Computed values

compound  system  theory  remark  result
a bilayer of HfSSe (Se-Hf-S from the bottom) on HfSe2 midway between AbC AbC and AbC BcA stacking  sites lettered from the bottom, anions in capitals, strained to a common lattice  r2SCAN+rVV10  not checked against measurements  stacking energy relative to AbC AbC 25.37 meV per unit cell; perpendicular distance between facing atomic planes of neighbouring layers 3.292 Å; electrostatic potential jump from the vacuum below to the vacuum above 68.8 mV
bilayer of HfSSe (S-Hf-Se from the bottom) with its upper layer shifted 5/12 of the cell's long diagonal from AbC CaB stacking  sites lettered from the bottom, anions in capitals, AbC AbC is at 1/3  r2SCAN+rVV10  not checked against measurements  stacking energy relative to AbC AbC 11.25 meV per unit cell; perpendicular distance between facing atomic planes of neighbouring layers 3.152 Å; electrostatic potential jump from the vacuum below to the vacuum above -90.4 mV
a parallel bilayer of MgCl2 on PtSe2 with its upper layer shifted 5/12 of the cell's long diagonal from AbC CaB stacking  sites lettered from the bottom, anions in capitals, strained to a common lattice, AbC AbC is at 1/3  r2SCAN+rVV10  not checked against measurements  stacking energy relative to AbC AbC 6.22 meV per unit cell; perpendicular distance between facing atomic planes of neighbouring layers 3.270 Å; electrostatic potential jump from the vacuum below to the vacuum above 173.7 mV
parallel bilayer of CdCl₂ on SnSe₂ midway between AbC AbC and AbC BcA stacking  sites lettered from the bottom, anions in capitals, strained to a common lattice  rev-vdW-DF2  not checked against measurements; sensitive to the choice of valence shells  stacking energy relative to AbC AbC 15.05 meV per unit cell; perpendicular distance between facing atomic planes of neighbouring layers 3.202 Å
a bilayer of PtSSe (S-Pt-Se from the bottom) on SnS2 in AbC CaB stacking  sites lettered from the bottom, anions in capitals, strained to a common lattice  rev-vdW-DF2  not checked against measurements; sensitive to the choice of valence shells  stacking energy relative to AbC AbC 106.15 meV per unit cell; perpendicular distance between facing atomic planes of neighbouring layers 3.613 Å
two-layer ZrSSe on SnS₂ heterostructure in the AbC CaB stacking, with Se-Zr-S sequence from the bottom in the top layer  sites lettered from the bottom, anions in capitals, strained to a common lattice  HSE06-D3(BJ) on r2SCAN+rVV10 geometries  not checked against measurements; sensitive to the layer spacing, which this method didn't relax  stacking energy relative to AbC AbC 130.32 meV per unit cell
a bilayer of HfSSe (S-Hf-Se from the bottom) on ZrS2 in AbC BcA stacking  sites lettered from the bottom, anions in capitals, strained to a common lattice  LDA  not checked against measurements  stacking energy relative to AbC AbC 37.71 meV per unit cell; perpendicular distance between facing atomic planes of neighbouring layers 2.972 Å; electrostatic potential jump from the vacuum below to the vacuum above -22.5 mV; interlayer shear mode frequency in the rigid-layer approximation 8.0 cm^-1; rigid-layer breathing mode frequency 33.7 cm^-1
AbC BcA-stacked ZrSSe/HfSe₂ heterobilayer with ZrSSe on top, ordered Se-Zr-S from the bottom  sites lettered from the bottom, anions in capitals, strained to a common lattice  LDA  not checked against measurements; rough, as the gap is nearly or fully closed  stacking energy relative to AbC AbC 49.89 meV per unit cell; perpendicular distance between facing atomic planes of neighbouring layers 3.061 Å; electrostatic potential jump from the vacuum below to the vacuum above 31.3 mV; interlayer shear mode frequency in the rigid-layer approximation 8.2 cm^-1; rigid-layer breathing mode frequency 31.6 cm^-1
bilayer of BiTeBr (Te-Bi-Br from the bottom) midway between AbC AbC and AbC BcA stacking  sites lettered from the bottom, anions in capitals  LDA  not checked against measurements  stacking energy relative to AbC AbC 28.99 meV per unit cell; perpendicular distance between facing atomic planes of neighbouring layers 3.073 Å; electrostatic potential jump from the vacuum below to the vacuum above -1346.0 mV